DFT results

Calculations on monoclinic Al2 B3 Sb5 in C2, monoclinic with PBE+D3(BJ) (remark: doubtful: it includes the strain energy of another functional's geometry) yield an E_f of 0.29 eV atom⁻¹. With TASK, we obtain for hexagonal ordered W₀.₅Mo₀.₅SeTe in P-6m2, hexagonal a calculated electronic band gap of 0.76 eV. Calculations on cubic cesium hexabromoselenate(IV) in Fm-3m, cubic (+1% biaxial strain in the (001) plane) with GGA-PBEsol (remark: without LO-TO splitting) yield an ω_max(Γ) of 217 cm^-1. Calculations on Be3MgO4 in Amm2 with PBE+U yield a calculated electronic band gap of 5.27 eV. Calculations on Fe3Co10Mn in P3m1 with r²SCAN yield a total magnetic moment per atom of 1.98 Bohr magnetons per atom. With HSE06@PBE, we obtain for monoclinic Hf1 Pt1 S4 in P2/m, monoclinic a calculated electronic band gap of 1.29 eV. Calculations on tetragonal Ga1 Pb1 Pt6 in P4/mmm, tetragonal (+1.5% biaxial strain in the (100) plane, other dimensions held) with r²SCAN yield an electronic DOS in a window of about ±0.2 eV centered on the Fermi energy of 0.505 states/eV per atom, an E(ε) − E(0) of 9.496 meV atom⁻¹ and an avg. in-plane stress (+ = tension) of 5.977 GPa. Calculations on rhombohedral Mg1 Ni3 O4 in R-3m, rhombohedral (at 1.5 GPa) with GGA-PBE yield a largest single-site spin moment (m_max) of 1.351 μ_B. Calculations on orthorhombic Hf1 O8 Si2 Sn1 in Cmmm, orthorhombic (on the lattice of SnGeSi2O8) with GGA-PBE yield an average distance from each atom to its closest neighbor of 1.805 Å and an average distance from the Hf site to its 6 nearest neighbors of 2.019 Å. Calculations on rhombohedral B5 P3 Sb2 in R3m, rhombohedral with SCAN yield a V/N of 14.1 Å³/atom. Calculations on a two-dimensional (2D) nanosheet of silver monoiodide with GGA-PBEsol yield an E_f of -0.34 eV atom⁻¹. Calculations on GaB3N3As in Cm (at 2 GPa) with HSE06@PBE yield a calculated electronic band gap of 1.21 eV. Calculations on InGaAsSb in P3m1 (+0.5% biaxial strain in the (0001) plane) with GGA-PBE yield a length of lattice vector a of 4.393 Å, a c lattice constant of 7.247 Å, a density of 5.227 g/cm^3, an average distance from each atom to its closest neighbor of 2.662 Å, a shortest Sb–neighbor distance in the first coordination shell of 2.700 Å and a longest Sb–neighbour distance in the first coordination sphere of 2.786 Å. With optB88-vdW, we obtain for monoclinic S2 Se2 Sn1 Ti1 in P2/m, monoclinic a V/N of 23.3 Å³/atom. With SCAN, we obtain for tetragonal Al1 Fe1 La2 O6 in P4/mmm, tetragonal (at 8 GPa) an electronic DOS in a window of about ±0.2 eV centered on the Fermi energy of 0.211 states/eV per atom and a DOS spin polarization near E_F of -40.20 %. With HSE06@PBE, we obtain for hexagonal GeSb4Te7 in P-3m1 (+2% biaxial strain in the (0001) plane) (remark: doubtful: the step to a band edge, which was taken from another method's bands, may not hold here) a calculated electronic band gap of 0.22 eV. Experimentally, GeSb4Te7 (amorphous) has an optical gap of 0.5 eV (film, optical transmission). With GGA-PBE, we obtain for monoclinic Al2 Co1 Pt1 in P2/m, monoclinic (+1.5% shear strain between [100] and [010]) an electronic DOS in a window of about ±0.4 eV centered on the Fermi energy of 0.426 states/eV per atom. Calculations on monoclinic Al1 As2 B3 N2 in Cm, monoclinic with PET-MAD-S 1.6 (machine-learned potential) (remark: without LO-TO splitting) yield an ω_max(Γ) of 905 cm^-1. With r²SCAN, we obtain for hexagonal ordered Ta₀.₅Nb₀.₅N in P-6m2, hexagonal (-3.6% biaxial strain in the (0001) plane, other dimensions held) an electronic DOS in a window of about ±0.2 eV centered on the Fermi energy of 0.048 states/eV per atom. With GGA-PBE, we obtain for tetragonal Ba3 Hf1 O9 Zr2 in P4/mmm, tetragonal (at 3 GPa) a m_e* of 0.48 mₑ. With HSE, we obtain for cubic F3 Hg1 Ni1 in Pm-3m, cubic (spins ferromagnetic) a total magnetic moment per atom of 0.54 Bohr magnetons per atom. Calculations on zinc blende niobium(III) nitride with PET-OMAD-S (machine-learned potential) yield an energy difference ΔE with respect to the wurtzite phase of 15.99 meV atom⁻¹. With GGA-PBE, we obtain for cubic Ag2 Ni1 Sn1 in F-43m, cubic a V/N of 17.2 Å³/atom. Calculations on tetragonal Ba1 Cl1 Mg1 P1 in P4/nmm, tetragonal with RPBE yield a V/N of 29.0 Å³/atom.